Simulation summary

zinc-blende Si0.5Ge0.5 (F-43m), P_Ge-Sb_Si pair, an ordered alloy, charge 0 by DFT (r2SCAN) (remark: such values missed their lab check; one k-point can split like atoms by about 0.3 eV) → initial-state chemical shift of the Si 2p binding energy with respect to the defect-free host, averaged over 2 atoms located 6.4 Å from the center of the defect -0.14 eV
4H-SiC (P63mc), Au_i, 4H polytype, charge +1, on the Si site with 4 C at 1.89 to 1.90 Å by DFT (r2SCAN) (remark: such values missed their lab check; the frozen core may make Si's shifts 10 to 20% too large) → Si 2p binding energy shift relative to defect-free bulk in the initial-state approximation (single atom 1.1 Å from the defect centre) 1.96 eV, initial-state Si 2p core-level binding energy shift relative to the pristine crystal, averaged over 3 atoms at 2.8 Å from the defect center (lower value of 2 inequivalent site types at that distance) 0.89 eV, initial-state Si 2p core-level shift (CLS, binding-energy scale) from pristine bulk for one atom in the shell 2.8 Å from the defect center, higher in value of the shell's 2 site classes 0.93 eV, initial-state Si 2p core-level binding energy shift relative to the pristine crystal, averaged over 2 atoms at 3.7 Å from the defect center (lower value of 2 inequivalent site types at that distance) -0.10 eV, initial-state Si 2p core-level shift (CLS, binding-energy scale) from pristine bulk for one atom in the shell 3.7 Å from the defect center, higher in value of the shell's 2 site classes 1.11 eV, Si 2p binding energy shift relative to defect-free bulk in the initial-state approximation (single atom 3.9 Å from the defect centre) -0.06 eV